First-principles data

Q: What does DFT (r2SCAN) give for a Ga atom (bonded to 5 O; 2.34 Å from the defect) at interstitial H (charge +1; as a hydroxyl; nearest metals Ga at 2.3 Å, Ga at 2.5 Å, Ga at 2.7 Å, In at 2.9 Å and In at 3.1 Å) in amorphous In-Ga-O with In:Ga = 1:5 (remark: not checked against measurements; a learned potential made the glass; without the cell's charged background, about 0.2 eV higher per unit of positive charge; with the core hole its sign may differ)?
A: The initial-state chemical shift of the Ga 1s binding energy from its mean in the defect-free film is -0.23 eV and the initial-state chemical shift of the Ga 1s XPS binding energy from the same atom's defect-free value is 0.21 eV.